Calculated properties

Formula  Space group  Method  Formation energy [eV/atom]
VHfSi2 (vanadium hafnium silicide)  P21/m, #11  DFT-PBEsol  -0.6